| formula | system | method | closest-contact distance between adsorbate H and surface Cl atoms not bonded to each other [Å] |
|---|---|---|---|
| SiH$_{3}$(NiPr$_{2}$) on chlorinated monoclinic HfO$_{2}$($\bar{1}$11) with 2.3 terminal and 6.9 bridging Cl per nm² | not dissociated, surface concentration 0.76E14 cm-2 | r2SCAN+rVV10 | 2.79 |